Calculated properties

Task: estimate the PBEsol ΔSCF on r2SCAN+rVV10 geometries result for an O atom (bonded to Mo, and to Ga of the surface) of intact adsorbed MoO2Cl2 on bare β-Ga2O3(010) (coverage 0.73 per nm²) (remark: not checked against measurements; the surface is metastable, as it has a lower form; at best metastable, as a reacted form is lower; less sure, as electrons probably drifted into a level that the hole pulls down).
Answer: O 1s binding energy minus that of O bonded to Mo in gaseous MoO2Cl2 -1.49 eV

Task: estimate the r2SCAN on r2SCAN+rVV10 geometries result for the reaction Sn-O + NH3 → Sn-NH2 + H-O of one molecule with one Sn-O bond in a-SnO2 (site selected for a low-lying product state, Sn–O distance 2.04 Å, first shell of 6 O for the attacked Sn and 2 Sn for the leaving O, Sn–O–Sn = 141°) (remark: not checked against measurements; a learned potential made the glass; other bonds change too; the search is unsure in glasses with a metal).
Answer: ΔE(free molecule + empty glass → pre-reaction complex) 0.54 eV

Task: estimate the LAK on r2SCAN geometries result for an O atom (bonded to 1 In, 1 Ga and 1 Zn; 3.16 Å from the defect) at an O vacancy holding one H (charge +1; as H on metal; the missing O was bonded to 4 In; nearest metals In at 2.0 Å, In at 2.2 Å, In at 2.2 Å, In at 2.3 Å and Ga at 3.3 Å) in amorphous phase of In-Ga-Zn-O with 3:2:1 cation stoichiometry (remark: such values missed their lab check; a learned potential made the glass).
Answer: ¹⁷O quadrupole coupling constant (C_Q) 4.00 MHz

Q: What does ωB97X-D3(BJ) give for the prereaction complex for gas-phase formation of Mo(CH3O)I3 and HI from MoI4 and CH3OH by protonolysis (triplet state)?
A: The d(H–I) for the bond formed by the reaction is 2.83 Å and the Mayer bond order of the H–I bond formed in the reaction is 0.03.

Task: estimate the PBE0-D3(BJ)/SMD//B3LYP-D4 result for H3PO4-mediated Sn–O bond scission in the SnO2 model cluster Sn(OH)3-OSn(OH)3 in water (no further explicit waters, etchant at 1 mol/L, an alternative to the lowest path found, a path on which the metal first binds the new group) (remark: this method missed its lab check; the metal has fewer neighbors than in many solids, so may react far more easily than its film; the metal may hold too few waters; ωB97M-V's barriers on metals are below measured ones; forms with a further bridge, which can be much lower, were left out).
Answer: overall free-energy barrier ΔG‡ (25 °C, largest climb from the reactants or any earlier minimum) 44.4 kJ mol⁻¹

Q: What does rev-vdW-DF2 give for HCHO* → HCO* + H* on Cp-precovered Ru(0001) (1.9 Cp/nm²) (1.59 nm² surface supercell) (remark: this method missed its lab check on clean surfaces' barriers; a reactant or product has no intact minimum)?
A: The transition-state energy relative to the adsorbed reactant is 0.16 eV.

Q: What does r²SCAN give for V_O near the a-ZrO2/a-Al2O3 interface (3-coordinated site (all Al) in amorphous Al2O3, 1.9 Å away from interface 1) (remark: one site in one model; the glass itself may hold the carrier; includes a wider rearrangement of the stack; not converged with the cell's size; a lower structure may be missing; the same calculation in HSE06 missed its lab check)?
A: The (+2/0) charge transition level above the a-ZrO2 VBM is 3.73 eV.

Q: What does HSE06 give for an O vacancy near the interface of SiO2 on Si0.5Ge0.5(001) strained to Si (2-coordinated site (all Si) in amorphous SiO2, 0.4 Å away from interface 1) (remark: one site in one model; shallow levels aren't counted)?
A: The q (E_VBM ≤ EF ≤ E_CBM, Si0.5Ge0.5) is 0.00 e.

Q: What does r²SCAN give for C on N's site with added H near the interface of Al2O3 on GaN(0001) (4.1 Å inside GaN from interface 1, Al2O3/GaN on the (0001) Ga face) (remark: one site in one model; not checked against measurements)?
A: The binding energy Eb referenced to an isolated H atom, positive for a bound state, with the defect charge unchanged at +1 is 2.66 eV, the binding energy Eb referenced to an isolated H atom, positive for a bound state, with the defect charge unchanged at 0 is 3.21 eV, the energy gain upon attaching an isolated hydrogen atom with the electron chemical potential at the VBM of GaN is 3.21 eV, the H binding energy Eb (free-atom reference, positive if bound, EF at GaN midgap) is 2.40 eV and the hydrogen binding energy referenced to the isolated atom in the n-type limit (Fermi energy at the CBM of GaN, positive if favorable) is 1.22 eV.

Task: estimate the ωB97M-V/C-PCM//B3LYP-D4 result for the aqueous-phase cleavage of the SiH2-Si backbond by HF on an edge of the H-capped Si10 cage model of Si(100) (3 additional explicit water molecules, 1 M etchant, associative mechanism) (remark: this method missed its lab check).
Answer: Gibbs free energy of the reactant complex relative to the separated reactants at 25 °C 34.8 kJ mol⁻¹, Gibbs energy change from the separated reactants to the first intermediate (adduct) at 25 °C 93.7 kJ mol⁻¹, free energy of intermediate 2, with the bond cleaved and a new group on the centre, relative to the isolated reactants at 25 °C 113.8 kJ mol⁻¹ and product-complex free energy at 25 °C, referenced to the free reactants -21.7 kJ mol⁻¹

Task: estimate the r2SCAN ΔSCF on r2SCAN+rVV10 geometries result for a surface Cu atom (bonded to H and O; 0.8 Å below the adsorbate-free surface's top heavy atom) beside reacted SiH3(NiPr2) (split into C6H16NSi (on Cu and O) and H (on Cu)) on clean (111) surface of Cu2O (surface coverage 0.81 nm⁻²) (remark: its lab check passed, but had no case like this; another termination may be more stable; the surface is metastable, as it has a lower form; includes a rearrangement of the slab; other products may be lower; less sure for a transition metal in a compound).
Answer: Cu 2p3/2 binding energy shift relative to the substrate peak 0.51 eV, Cu 2p3/2 core-level shift excluding final-state screening, relative to the same line of the substrate 0.09 eV and relaxation contribution to the Cu 2p3/2 chemical shift with respect to the substrate peak 0.42 eV

Task: estimate the PBEsol ΔSCF on r2SCAN+rVV10 geometries result for a surface N atom (bonded to 3 Ga, and to O of the adsorbate; 0.2 Å below the adsorbate-free surface's top heavy atom) beside adsorbed atomic O on clean (10-10) surface of GaN (surface coverage 1.01 nm⁻²) (remark: its lab check passed, but had no case like this).
Answer: N 1s BE (vs. E_vac of the adsorbate-free surface, one-point calibration to experiment) 402.97 eV and N 1s binding energy shift relative to the substrate peak 0.89 eV

Q: What does rev-vdW-DF2 give for the band of the Hf-O stretch of OH bonded to Hf (mixed with the bend of OH bonded to Hf; the higher in wavenumber of 2 such; one mode per cell) at the reacting site before the step Hf-O-H* + ZrCl4 → Hf-O-ZrCl3* + HCl (earlier: HfCl4 binds at O-H and loses Cl as HCl, then H2O replaces the grafted group's Cl with OH, releasing HCl (three times)) on hydroxylated (101) face of α-cristobalite SiO2 with 4.9 OH nm⁻² present as single silanols (1.6 nm² supercell)?
A: The mean internuclear distance r of the bonds taking part in the stretch is 1.998 Å.

Q: What does r²SCAN give for an extra Cl atom in amorphous W2N (in one cell, at the most stable site, with nearby atoms W 2.33, W 2.43, W 2.54, W 2.54, W 2.55 Å away) (remark: a most stable site has a host atom moved to another place, and a lower one may have been missed; a learned potential made the glass)?
A: The lowest of the three Cl vibrational frequencies with host atoms fixed is 256 cm^-1, the second-highest of the three vibrational frequencies of Cl in the frozen host is 340 cm^-1 and the Cl vib. freq. (highest of 3, fixed host) is 402 cm^-1.

Q: What does r²SCAN give for an O atom (bonded to 4 Zn; to 3 Zn without the defect; 3.15 Å from the defect) at an O vacancy holding one H (charge +1; as H on metal; the missing O was bonded to 2 Ga and 1 Zn; nearest metals Ga at 2.1 Å, Zn at 2.3 Å, Ga at 2.4 Å, Ga at 3.0 Å and Zn at 3.2 Å) in a-Ga-Zn-O (cation ratio Ga:Zn = 1:2) (remark: such values missed their lab check; a learned potential made the glass; includes a lasting rearrangement of the glass)?
A: The ¹⁷O quadrupole coupling constant (C_Q) is 1.67 MHz and the EFG tensor asymmetry is 0.37.

Task: estimate the HSE06 result for Al replacing Ti in rutile titania (net magnetization 1 μB (q = 0), 0 μB (q = -1)) (remark: depends on the cell's size).
Answer: generalized coordinate change ΔQ, charge states 0/-1 3.93 amu^½ Å and largest single-atom relaxation between charge states 0 and -1 0.25 Å

Task: estimate the r2SCAN ΔSCF result for an O atom (bonded to 1 Si at 1.66 Å and 1 Ta at 1.92 Å with an angle of 141°; 2.7 Å from the defect's centre; 2.2 Å into the amorphous SiO2 from the electrode's outer plane) at interstitial N (2.0 Å into the amorphous SiO2 from the electrode's outer plane) in a stack of sandwich of non-crystalline SiO2 between TaN(001) slabs (oxygen content raised by 4.0 atoms per nm²) (remark: atoms' shifts narrowly missed their lab check; one small model of the interface; atoms move off their sites; the oxide's binding energies are probably too high).
Answer: O 1s XPS peak position in binding energy (EF = 0, calibrated to one measured peak) 530.59 eV

Task: estimate the HSE06 result for Cd replacing Si in 4H-silicon carbide (4H polytype, charge +1, spin 3/2, on the hexagonal site of Si, about C3v symmetry, nucleus: C with 4 Si at 1.88 to 1.89 Å, 2.88 Å from the atom with the most spin, mean of 6 alike).
Answer: ¹³C Fermi contact term a 3.61 MHz, ¹³C anisotropic hyperfine parameter b (A∥ = a + 2b) 2.20 MHz, local spin population from Voronoi analysis 0.058 electrons, s-orbital spin population in the atom's PAW sphere 0.003 electrons and l = 1 component of the spin population in the atom's PAW sphere 0.036 electrons

Q: What does RPBE+D4 give for Cl diffusion along the coincidence interface of Ir(111) with two sheets of graphene (matched at 13:16 surface cells, rotated by 13.9°, graphene strained by -0.5% and -0.5%) (remark: the same calculation in r2SCAN missed its lab check; an idealized interface; its electronic state is unsure; its dispersion energy is unsure)?
A: The Em(Cl_Ir–V_Ir) along [-101] is 2.13 eV, the Em(Cl_Ir–V_Ir) along [1-21] is 2.13 eV, the Cl interstitial/interstitialcy migration energy, [-101] direction is 0.59 eV and the Cl interstitial/interstitialcy migration energy, [1-21] direction is 0.59 eV.

Q: What does ωB97M-V/SMD//B3LYP-D4 give for the intermediate in the aqueous oxidation of the Si-Si bond of SiH(OH)-SiH2 in the ring SiH(OH)(SiH2)5 (a cluster model of amorphous silicon) by HO2⁻ (3 further explicit waters, etchant at 1 mol/L, multistep oxidation; at this point: adduct)?
A: The WBI of the Si–Si bond to the leaving group is 0.85, the charge of the central Si in Knizia's intrinsic atomic orbital scheme is 0.93 e and the IAO charge on the leaving Si is 0.10 e.

Task: estimate the r2SCAN ΔSCF on r2SCAN+rVV10 geometries result for a C atom (bonded to H and 2 C; one of 5 alike) of intact adsorbed aniline on amorphous HfO2 with 6.7 OH per nm² (coverage 0.84 per nm²) (remark: not checked against measurements; one small patch, and a learned potential made the glass).
Answer: carbon 1s core-level binding-energy shift relative to C bonded to H and 2 C in gaseous aniline, a mean over 5 such atoms -0.45 eV, initial-state part of the C 1s shift (relative to C bonded to H and 2 C in gaseous aniline, a mean over 5 such atoms) 0.64 eV and final-state (screening) part of the C 1s shift (relative to C bonded to H and 2 C in gaseous aniline, a mean over 5 such atoms) -1.09 eV

Q: What does PBE0-D3(BJ)/SMD//B3LYP-D4 give for the aqueous cleavage of the Al-N bond of Al(NH2)2(NH3)-NHAl(NH2)2(NH3) (a cluster model of AlN) by F⁻ (3 further explicit waters, etchant at 1 mol/L, an alternative to the lowest path found, a path on which the metal first binds the new group) (remark: this method missed its lab check; the metal has fewer neighbors than in many solids, so may react far more easily than its film; the metal may hold too few waters; ωB97M-V's barriers on metals are below measured ones; forms with a further bridge, which can be much lower, were left out)?
A: The overall free-energy barrier ΔG‡ (25 °C, largest climb from the reactants or any earlier minimum) is 66.7 kJ mol⁻¹.

Task: estimate the optB88-vdW//rev-vdW-DF2 result for NH3 adsorbed on Rh(100) (remark: the same calculation in rev-vdW-DF2 missed its lab check on binding energies).
Answer: harmonic Gibbs free energy of adsorption at 10 Pa and 200 °C -0.07 eV, harmonic Gibbs free energy of adsorption at 10 Pa and 300 °C 0.14 eV and harmonic Gibbs free energy of adsorption at 10 Pa and 400 °C 0.35 eV

Task: estimate the r2SCAN ΔSCF on r2SCAN+rVV10 geometries result for a Mo atom (in Cl4Mo; bonded to 4 Cl, and to 2 Ag of the surface) of the adsorbed product of the step MoCl5 → MoCl4* + Cl* on bare Ag(111) (coverage 0.87 per nm²) (remark: not checked against measurements; may be in another magnetic state; the product may have lower forms; less sure for a transition metal in a compound).
Answer: Mo 3d5/2 core-level shift vs. Mo bonded to 6 C in gaseous molybdenum hexacarbonyl (adsorbate-free surface work function added) -3.95 eV, initial-state part of the Mo 3d5/2 shift (relative to Mo bonded to 6 C in gaseous hexacarbonylmolybdenum, after adding the adsorbate-free surface's work function) 1.16 eV and final-state (screening) part of the Mo 3d5/2 shift (relative to Mo bonded to 6 C in gaseous hexacarbonylmolybdenum, after adding the adsorbate-free surface's work function) -5.11 eV

Q: What does ωB97X-D3(BJ) give for gaseous Mg(EtCp)F (name: (ethylcyclopentadienyl)fluoromagnesium)?
A: The Hirshfeld partial charge on magnesium is 0.61 e, the Hirshfeld partial charge on the C5H4Et ligand is -0.16 e and the Hirshfeld partial charge on fluorine is -0.45 e.

Q: What does PBE0-D3(BJ)//ωB97X-D3(BJ) give for the initial complex of ScH2Br with BH3 on the gas-phase ligand-exchange pathway to ScH3 + BH2Br (singlet spin state) (remark: not checked against measurements)?
A: The H_rel (298 K, separated reactants as zero) is -263.4 kJ mol⁻¹.

Task: estimate the HSE06 (relaxed in HSE06) result for V_O in a-In-Ga-Sn-O (In:Ga:Sn = 1:1:1) (site mean) (remark: a learned potential made the glass; not checked against measurements).
Answer: lowest single-hop barrier, charge +2, vacancy moving 0.79 eV

Q: What does RPBE on rescaled r2SCAN geometries give for the substitutional Co-Cl pair (both on Cu sites) in copper (Cu) (space group Fm-3m, #225) (108-site supercell, pair separation 3.60 Å, lattice-site separation 3.57 Å, 4 common host neighbors) (remark: the same calculation in r2SCAN missed its lab check on indium's pairs in Cu and Ag)?
A: The E_bind (> 0 attractive, < 0 repulsive) is -0.057 eV.

Q: What does HSE06 ΔSCF on r2SCAN geometries give for the S–F complex (S_Ge–F_i) in germanium (Ge) (at the measured lattice, charge +1, atom: Ge with 1 F at 1.90 Å and 3 Ge at 2.46 Å, 1.9 Å from the defect) (remark: such values missed their lab check; one k-point can split like atoms by about 0.3 eV)?
A: The Ge 2p core-level binding energy shift from the defect-free crystal is 0.71 eV.

Task: estimate the r²SCAN result for an La atom inserted into amorphous NbN (largest-void insertion with ionic relaxation, mean of the per-site values) (remark: not checked against measurements; a learned potential made the glass; an estimate, as the glass settled further at some sites).
Answer: E_sol (ref. bulk La) -0.22 eV

Q: What does HSE06 give for Fe replacing Al in aluminum nitride (AlN) (charge -1, spin 2, about Cs symmetry, nucleus: N with 3 Al at 1.84 to 1.85 Å and 1 Fe at 2.04 Å, 2.04 Å from the atom with the most spin, mean of 2 alike)?
A: The principal component of A(¹⁴N) with the smallest absolute value is 1.04 MHz, the nitrogen-14 hyperfine interaction tensor eigenvalue with the middle absolute value is 1.66 MHz, the principal ¹⁴N hyperfine coupling constant of largest magnitude is 2.69 MHz and the part of the ¹⁴N hyperfine constant a_iso due to core-electron spin polarization is -0.56 MHz.

Task: estimate the DD-r2SCAN result for W replacing Al in α-aluminum oxide (space group R-3c, #167) (net magnetization 1 μB (q = -2), 0 μB (q = -3)) (remark: one charge is never the lowest (negative U); a lower state was found).
Answer: (2-/3-) triple acceptor level above the valence band 8.76 eV and (2-/3-) triple acceptor level below the conduction band 1.39 eV